DFT results

PBE gives ordered Ga0.625Al0.375N in Cm, No. 8 ((001)-plane biaxial strain: -1.2%) a mean electron effective mass of 0.23 m_e.